Calculated properties

We ran r²SCAN+rVV10 on the reaction SiH3Cl → SiH3* + Cl* on a-HfO2 with an OH site density of 6.7 sites/nm² (in-plane cell area 1.19 nm²) (remark: not checked against measurements; one patch of a glass that a learned potential made; other bonds change too) and found that its adsorbed-product state energy with respect to the isolated reactants is -1.53 eV. When the reaction HfCl4 → HfCl3* + Cl* at a full inhibitor layer of butanoic acid (bound by nPrCOOH → C4H7O2* + ½ H2; 6.1 per nm²), less one molecule per cell, on pristine Cu(111) (in-plane cell area 1.48 nm²) is calculated with optB88-vdW//r²SCAN+rVV10 (remark: not checked against measurements; the inhibitors move aside, over an unknown barrier), the adsorbed-product state energy with respect to the isolated reactants is -1.37 eV. When the reaction [C4H4N]* + MoO2Cl2 → Cl* + [C4H4N]MoO2Cl* at a full inhibitor layer of pyrrole (bound by pyrrole → C4H4N* + ½ H2; 3.9 per nm²), less one molecule per cell, on bare TiN(100) (1.78 nm² cell) is calculated with rev-vdW-DF2//r²SCAN+rVV10 (remark: not checked against measurements; in the adsorbed product the ligand only bridges to the surface), the adsorbed-product state energy with respect to the isolated reactants is -3.12 eV. We ran HSE06-D3(BJ)//r²SCAN+rVV10 on the reaction CCTBA → Co2(CO)5(C6H10)* + CO (CCTBA = dicobalt hexacarbonyl tert-butylacetylene) on amorphous SiO2 with a methylated surface, used as a model of SiOCH, having 2.8 Si-CH3 and 1.4 OH per square nanometer (in-plane cell area 1.45 nm²) (remark: not checked against measurements; its electronic state is in doubt; one patch of a glass that a learned potential made; the slab may have a lower form) and found that its ΔE_rxn (separated reactants → separated products) is 0.47 eV. When the reaction Ru(CO)3(dmbd·H)* + H2 → RuH(CO)3* + dmbd·H2 on amorphous WO3 with 4.1 OH per nm² (a model of tungsten's native oxide), carrying the product of O-H* + Ru(dmbd)(CO)3 → O-Ru(CO)3(dmbd·H)* (1.46 nm² cell) is calculated with rev-vdW-DF2//r²SCAN+rVV10 (remark: not checked against measurements; one patch of a glass that a learned potential made), the ΔE_rxn (separated reactants → separated products) is -0.05 eV. When the reaction SiMe2(tBu)(NMe2) → SiMe2(tBu)* + NMe2* (SiMe2(tBu)(NMe2) = (tert-butyl)(dimethylamino)dimethylsilane) on bare W(110) (1.13 nm² cell) is calculated with optB88-vdW//r²SCAN+rVV10 (remark: not checked against measurements), the adsorbed-product state energy with respect to the isolated reactants is -1.93 eV. When the reaction Ru(tmm)(CO)3 → Ru(tmm)(CO)2* + CO (Ru(tmm)(CO)3 = tricarbonyl(trimethylenemethane)ruthenium) on a-MoO3 surface (4.1 OH nm⁻²) representing the native oxide of molybdenum (in-plane cell area 1.46 nm²) is calculated with HSE06-D3(BJ)//r²SCAN+rVV10 (remark: not checked against measurements; its electronic state is in doubt; one patch of a glass that a learned potential made), the adsorbed-product state energy with respect to the isolated reactants is 0.50 eV and the ΔE_rxn (separated reactants → separated products) is 0.68 eV. We ran rev-vdW-DF2//r²SCAN+rVV10 on the reaction MoOCl4 → MoCl4* + O* on pristine Ru(0001) (in-plane cell area 1.01 nm²) (remark: not checked against measurements) and found that its E(adsorbed products) − E(separated reactants), with the surface annealed is -4.53 eV. We ran HSE06-D3(BJ)//r²SCAN+rVV10 on the reaction Ge-H* + MoOCl4 → Ge-Cl* + MoHOCl3 on Si0.5Ge0.5(100), with OH on each dimer's Si and H on its Ge, on alternate sides of the row (1.22 nm² cell) (remark: not checked against measurements; one random arrangement of the alloy) and found that its ΔE_rxn (separated reactants → separated products) is -0.43 eV. When the reaction Ru(tmm)(CO)3 → RuC6H6O2* + CO* (Ru(tmm)(CO)3 = tricarbonyl(trimethylenemethane)ruthenium) at a full inhibitor layer of aniline (bound by aniline → C6H6N* + ½ H2; 3.9 per nm²) on Mo(110), with half a layer of O in threefold hollows (2×1) (1.82 nm² cell) is calculated with optB88-vdW//r²SCAN+rVV10 (remark: not checked against measurements; the inhibitors move aside, over an unknown barrier), the adsorbed-product state energy with respect to the isolated reactants is 1.60 eV.